r2SCAN+U predicts that Ca2LaMoO6 [#2] has a V/N of 15 Å³ per atom.
r2SCAN+rVV10 predicts that Rb3ZnCl5 [I4/mcm] has a me* of 0.46 m_e.
r2SCAN+U predicts that MgTi3V5O16 [#1] has a B/G of 1.90, a longitudinal wave velocity of 7.34 km/s, a shear wave velocity of 4.08 km/s, an average sound velocity of 4.55 km/s, a Debye temperature (ΘD) of 609 K and a minimum phonon thermal conductivity of 1.7 W/(m K).
r2SCAN+rVV10 shifted to the HSE06 gap predicts that C18H24CuN6O6 [#2] has a long-wavelength refractive index of 1.72, a high-frequency dielectric constant ε∞ of 2.95, a real refractive index (589 nm) of 1.75, a birefringence in the long-wavelength limit of 0.233, a birefringence Δn at 589 nm of 0.256 and an Abbe number Vd of 30.
r2SCAN predicts that Sr2Au4In3 [#64] has a ρ × λ (worst axis) of 24.2 ×10⁻¹⁶ Ω m².
r2SCAN predicts that Nb5Ga2Sb [#140] has a V/N of 18 Å³ per atom.
r2SCAN predicts that ordered Ba0.5Sr0.5Ni2Sn [#187] has a density of states at the Fermi energy of 0.66 per eV per atom.
HSE06 predicts that La2CuIrO6 [#12] has a calculated minimum direct energy gap of 1.60 eV.
r2SCAN+U predicts that RbScPuCl6 [#163] has a magnetic moment per atom of 0.7 μB/atom.
r2SCAN shifted to the HSE06 gap gives LiMgF3 [#161] a long-wavelength refractive index of 1.37, a high-frequency dielectric constant ε∞ of 1.89, a real refractive index (589 nm) of 1.38, a birefringence in the long-wavelength limit of 0.002, a birefringence Δn at 589 nm of 0.002 and an Abbe number Vd of 130.
r2SCAN gives Sc2FePt [P4/mmm] a V/N of 17 Å³ per atom.
r2SCAN gives Pd3Au5 [#65] a total DOS at the Fermi energy calculated with SOC of 0.34 per eV per atom.
r2SCAN predicts that Mg2ScCr3S8 [R-3m] has an energy offset ΔE to the next same-spin valence band of 0.05 eV.
r2SCAN+rVV10 gives C18H8O2S2 [#14] a me* of 1.30 m_e.
r2SCAN predicts that WNi2Rh2 [#12] has a W 5d orbital occupancy per atom of 4.9, an EF-referenced center of mass of the occupied W 5d partial DOS of -3.36 eV, a Ni 3d orbital occupancy per atom of 8.8, an EF-referenced center of mass of the occupied Ni 3d partial DOS of -2.05 eV, a Rh 4d orbital occupancy per atom of 8.2 and an EF-referenced center of mass of the occupied Rh 4d partial DOS of -3.24 eV.
r2SCAN+rVV10 gives C6H6N6O3 [P21/m] an energy separation between the two highest valence bands of 0.37 eV.
r2SCAN+rVV10 gives La3CoBi [#221] a Bi 6s orbital occupancy per atom of 1.7, an EF-referenced center of mass of the occupied Bi 6s partial DOS of -10.95 eV, a Bi 6p orbital occupancy per atom of 3.7 and an EF-referenced center of mass of the occupied Bi 6p partial DOS of -2.57 eV.
r2SCAN gives RbMgCl3·6H2O [C2/c] a formation energy per atom of -1.3 eV per atom.
r2SCAN+U predicts that La3WO7 [#11] has a largest local spin moment inside an integration sphere of 0.41 Bohr magnetons, an avg. spin splitting (VBM − 1 eV to VBM) of 0.013 eV, an average spin splitting within 1 eV above the conduction band minimum of 0.009 eV and a min E(other magnetic orders) − min E(altermagnetic orders) of 0.0 meV per magnetic atom.
r2SCAN+U predicts that La3LuCu2O8 [#99] has an average La Bader charge of 2.10 e, an average Lu Bader charge of 2.21 e, an average Cu Bader charge of 1.05 e and an average O Bader charge of -1.33 e.
r2SCAN gives Sr2ScUS6 [#14] a formation energy per atom of -2.1 eV per atom.
r2SCAN predicts that Ag5AsSe6 [#12] has a V/N of 21 Å³ per atom.
r2SCAN predicts that YbAu2 [#139] has a d ln M/d ln V of -1.54 and a modulus of hydrostatic compression of 85.8 GPa.
r2SCAN predicts that the Mössbauer signal from 121Sb nuclei in CuMnSbO6 [#102] has an isomeric shift of Sb referred to InSb of 7.98 mm/s, an electric quadrupole interaction parameter eQV_zz for antimony of 2.48 mm/s, an antimony electric field gradient (Vzz) of -5.66 ×10²¹ V/m² and an antimony electric field gradient (EFG) asymmetry parameter of 0.16.
r2SCAN+rVV10 predicts that CeSbTe [#129] has an EF-referenced center of mass of the occupied Sb 5p partial DOS of -2.67 eV, a Te 5s orbital occupancy per atom of 1.7, an EF-referenced center of mass of the occupied Te 5s partial DOS of -10.80 eV, a Te 5p orbital occupancy per atom of 4.4 and an EF-referenced center of mass of the occupied Te 5p partial DOS of -2.44 eV.
r2SCAN+U predicts that Tl2PuBr6 [P21/c] has a thallium electric field gradient (Vzz) of -3.64 ×10²¹ V/m² and a thallium electric field gradient (EFG) asymmetry parameter of 0.40.
r2SCAN+rVV10 predicts that NiSe2Br [#12] has a ρ × λ (worst axis) of 204 ×10⁻¹⁶ Ω m².
r2SCAN predicts that Nb5AlP2 [I4/mcm] has a N_4d(EF) of Nb in states/(eV·Nb atom) of 0.66, a N_3p(EF) of Al in states/(eV·Al atom) of 0.081 and a N_3p(EF) of P in states/(eV·P atom) of 0.097.
HSE06 predicts that ordered Cd0.5Zn0.5Te [#156] has a calculated band gap Eg of 1.7 eV.
r2SCAN predicts that Y3Cu6Sn5 [#71] (remark: metallic, and in good metals electrons carry most of the heat) has a carrier thermal conductivity at 300 K according to the Wiedemann–Franz law of 24 W/(m K), a B/G of 1.79, a longitudinal wave velocity of 4.63 km/s, a shear wave velocity of 2.62 km/s, an average sound velocity of 2.91 km/s, a Debye temperature (ΘD) of 323 K and a minimum phonon thermal conductivity of 0.76 W/(m K).
r2SCAN predicts that Ba4SrAu2O8 [#139] has a hydrostatic pressure coefficient of the energy gap of -4.0 meV/GPa, a calculated V(dE_g/dV) of 0.36 eV, a calculated volume deformation potential of the minimum direct band gap of 0.36 eV and a modulus of hydrostatic compression of 88.9 GPa.
r2SCAN+rVV10 shifted to the HSE06 gap predicts that Na3PuBr7 [#8] has a long-wavelength refractive index of 1.88, a high-frequency dielectric constant ε∞ of 3.55, a real refractive index (589 nm) of 2.01, a birefringence in the long-wavelength limit of 0.050, a birefringence Δn at 589 nm of 0.218 and a threshold energy for direct absorption of 1 per micrometer of 1.63 eV.